Computed values

| Crystal | System | Theory | Remark | Average F–Y ICOHP of added F bonded to 2 Y [eV] | Average covalent bond order ICOBI between F and Y for newly added F bonded to 2 Y |
|---|---|---|---|---|---|
| initially bare bixbyite Y2O3(111), after adsorbing 1.5 HF per nm² | 1.94 nm² cell | r2SCAN+rVV10 | from a provisional projection | -2.70 | 0.30 |